Simulation summary

Na4ZnNiO3 (P4/mmm) was studied in r²SCAN, where its enthalpy of formation equals -1.03 eV/atom.
Within r²SCAN, MgBe2S3 (Cc) is found to have an enthalpy of formation of -1.31 eV/atom.
Hf4Mn3Co2Ga3 (C2/m) was studied in r²SCAN, where its enthalpy of formation equals -0.35 eV/atom.
KCo3Ru4O12 (P-1) (no spin) was studied in r²SCAN, where its enthalpy of formation equals -1.10 eV/atom.
Within r2SCAN+rVV10, Pb5O4 (F-43m) is found to have an enthalpy of formation of -0.80 eV/atom.
Sn2MoO4 (P2_1/c) was studied in HSE06+D3, where its enthalpy of formation equals -1.52 eV/atom.
Within r²SCAN, In7Si2 (P-3m1) is found to have an enthalpy of formation of 0.01 eV/atom.
Within HSE06+D3, Zr3Sb2S8 (R-3m) is found to have an enthalpy of formation of -1.14 eV/atom.
Within r2SCAN+rVV10, LiSc2O2N (P-3m1) is found to have an enthalpy of formation of -2.91 eV/atom.
Ni3(PO4)2 (R-3m) was studied in r2SCAN+U, where its enthalpy of formation equals -1.94 eV/atom.
Within r2SCAN+rVV10, MoMn3As3 (C2/m) is found to have an enthalpy of formation of -0.37 eV/atom.
YMgFe2 (P6_3/mmc) was studied in r²SCAN, where its enthalpy of formation equals 0.30 eV/atom.
ZrGe7 (P2/c) was studied in r²SCAN, where its enthalpy of formation equals -0.17 eV/atom.
GeIrO4 (Cmmm) was studied in r²SCAN, where its enthalpy of formation equals -1.38 eV/atom.
Within r²SCAN, SrCoPd (P2_1/m) is found to have an enthalpy of formation of -0.36 eV/atom.
Within r2SCAN+U, Lu2MnVO6 (P2_1/c) is found to have an enthalpy of formation of -3.13 eV/atom.